According to Boltzmann equation in the hybrid HSE06+D3, Pt2Te2Se (space group R-3m) (remark: without scattering by electrons; metallic, and in good metals electrons carry most of the heat; the lattice part leaves out scattering by electrons, so may be too high) has a ratio of the best direction's lattice thermal conductivity to the worst's at 300 K by the Boltzmann equation in HSE06 of 4.88, a lattice thermal conductivity in its worst direction at 300 K by the Boltzmann equation in HSE06 of 2.55 W/(m K) and a mean lattice thermal conductivity in HSE06 at 300 K of 9.2 W/(m K).
According to Boltzmann equation in the hybrid HSE06, ordered Sc$_{3.5}$In$_{1.5}$N (space group No. 65) (remark: without scattering by electrons; metallic, and in good metals electrons carry most of the heat; the lattice part leaves out scattering by electrons, so may be too high) has a ratio of the best direction's lattice thermal conductivity to the worst's at 300 K by the Boltzmann equation in HSE06 of 2.10, a lattice thermal conductivity in its worst direction at 300 K by the Boltzmann equation in HSE06 of 4.46 W/(m K) and a mean lattice thermal conductivity at 300 K by the Boltzmann equation in HSE06 of 7.60 W/(m K).
According to Boltzmann equation in the hybrid HSE06, Ruddlesden–Popper Ca$_{3}$Mn$_{2}$O$_{7}$ (space group No. 36) (remark: without scattering by spins) has a ratio of the best direction's lattice thermal conductivity to the worst's at 300 K by the Boltzmann equation in HSE06 of 1.21, a lattice thermal conductivity in its worst direction at 300 K by the Boltzmann equation in HSE06 of 4.21 W/(m K), a mean lattice thermal conductivity at 300 K by the Boltzmann equation in HSE06 of 4.65 W/(m K) and a mean lattice thermal conductivity in HSE06 at 300 K in grains of 50 nm of 3 W/(m K).
According to Boltzmann equation in the hybrid HSE06, crednerite (CuMnO$_{2}$) (remark: without scattering by spins) has a ratio of the best direction's lattice thermal conductivity to the worst's at 300 K by the Boltzmann equation in HSE06 of 3.43, a lattice thermal conductivity in its worst direction at 300 K by the Boltzmann equation in HSE06 of 9.65 W/(m K) and a mean lattice thermal conductivity at 300 K by the Boltzmann equation in HSE06 of 24.74 W/(m K).
At the Boltzmann equation in the hybrid HSE06 level, Ag1 Cu1 Si1 Te4 Zn1 (space group No. 82) shows a ratio of the best direction's lattice thermal conductivity to the worst's at 300 K by the Boltzmann equation in HSE06 of 1.32, a lattice thermal conductivity in its worst direction at 300 K by the Boltzmann equation in HSE06 of 2.29 W/(m K), a mean width of the phonons, as a share of their frequency, in HSE06 at 300 K of 1.9 % and a mean lattice thermal conductivity at 300 K by the Boltzmann equation in HSE06 of 2.78 W/(m K).
According to Boltzmann equation in the hybrid HSE06, ordered Mg$_{0.2}$Zn$_{0.8}$O (space group No. 156) has a ratio of the best direction's lattice thermal conductivity to the worst's at 300 K by the Boltzmann equation in HSE06 of 1.87, a lattice thermal conductivity in its worst direction at 300 K by the Boltzmann equation in HSE06 of 21.89 W/(m K), a mean width of the phonons, as a share of their frequency, at 300 K by the Boltzmann equation in HSE06 of 0.88 % and a mean lattice thermal conductivity in HSE06 at 300 K of 34.55 W/(m K).